{"formula": "Ba2PdO3", "sg": "Immm", "xc": "r2SCAN+rVV10", "rigidity modulus [GPa]": 49, "E-modulus [GPa]": 126}
{"formula": "ordered Mg0.75Hg0.25O", "sg": "No. 8", "xc": "HSE06", "theoretical min. direct gap [eV]": 2.21, "crystallographic density D_x [g/cm³]": 5.34, "decomposition energy ΔE_d (compound minus competing phases) [meV atom⁻¹]": 145}
{"formula": "HgGa2Se3", "sg": "C2/m", "xc": "r2SCAN", "V/N [Å³/atom]": 27}
{"formula": "Ga3O7As", "sg": "No. 160", "case": "temperature: 300", "xc": "Boltzmann equation in PET-MAD, on a structure that the potential relaxed and DFT didn't", "off-diagonal fraction κ_OD/κ_L at 300 K (phonon Boltzmann transport, MLFF) [%]": 10.08, "fractional four-phonon scattering rate Γ_4/Γ_tot of heat-carrying phonons at 300 K from the Boltzmann transport equation (BTE) using an ML interatomic potential [%]": 19.7, "phonon mean free path at 50% cumulative lattice thermal conductivity at 300 K (BTE, machine-learning potential) [nm]": 24.3, "300 K lattice thermal conductivity (LTC) along a from the Peierls–Boltzmann equation using a machine-learned potential [W/m-K]": 4.16, "κ_ph,b (300 K, MLIP + BTE) [W/m-K]": 4.16, "c-axis phonon thermal conductivity κ_ph at T = 300 K (Boltzmann transport equation, MLFF) [W/m-K]": 4.59}